Computed values

Calculations on Ga3Pd2Sr (P6/mmm) with r2SCAN+rVV10 yield a net spin moment of 0.00 μB/atom. With r²SCAN, we obtain for NaCaScF6 (P3) a net spin moment of 0.00 μB/atom. With r2SCAN+U, we obtain for Li2VO3 (C2/m) a ΔEf of -2.46 eV atom⁻¹. Calculations on VBr3 (R-3) with r2SCAN+rVV10 yield a ΔEf of -1.16 eV atom⁻¹. In experiments on VBr3 (R-3), the formation enthalpy is -1.16 eV/atom (298 K). Calculations on PbBe2N2 (I4/mcm) with r²SCAN yield a volume per atom of 12.2 Å³/atom. Calculations on AlYTe (P4/nmm) with r2SCAN+rVV10 yield a ΔEf of -0.86 eV atom⁻¹. With r2SCAN+rVV10, we obtain for RbGaBr3 (R-3) a theoretical Eg (direct) of 3.19 eV. Calculations on half-Heusler PtMgSb with r2SCAN, from the optical spectrum yield a Drude plasma frequency of 6.26 eV. With a learned potential, which relaxed it where DFT didn't, we obtain for YZr2 (Cmcm) a MLIP-relaxed volume of 25.46 Å³/atom, an energy of formation from structural optimisation using only a machine-learning force field of 0.093 eV atom⁻¹ and a MLIP E_hull (MLIP-relaxed structure) of 93 meV per atom. Calculations on SrS3 (P-421m) with HSE yield a ΔEf of -1.10 eV atom⁻¹. With r2SCAN+rVV10, we obtain for Ga2OSe2 (Cm) a theoretical energy band gap of 2.45 eV. Calculations on AcBrCl2 (Cmcm) (temperature: 300) with Boltzmann equation in PET-MAD, on a structure that the potential relaxed and DFT didn't yield an off-diagonal share of the lattice thermal conductivity at room temperature in an MLIP-based BTE calculation of 7 %, a fraction of the scattering of heat-carrying phonons arising from four-phonon (4ph) processes at room temperature in a Boltzmann transport calculation with a machine learning interatomic potential (MLIP) of 13 % and a κ-weighted median phonon MFP (MLIP, BTE, 300 K) of 13.5 nm. Calculations on Ac2HgCdGa6 (P-4m2) with GGA-PBEsol yield a DOS at EF of 0.20 per eV per atom. Calculations on CaLi2GeO4 (I-42m) with r²SCAN yield a ΔEf of -2.45 eV atom⁻¹. Calculations on TiCaN2 (P4/nmm) with r2SCAN, averaged at 300 K yield an average effective mass of holes of 0.58 m0. Calculations on Mo2SbS2 (P21/m) with r2SCAN, for the best-conducting or the mean polarisation (remark: above a zero of ε1 at 0.84 eV that is too damped to count) yield a first plasmon energy Ep (best-conducting or mean polarisation) of 21.70 eV.